{"formula": "Ta2WAu", "sg": "#40", "xc": "HSE06", "remark": "doubtful: it includes the strain energy of another functional's geometry", "W3Au–Ta3Au mixing energy (Pm-3n endmembers as reference) [meV per atom]": -0.314}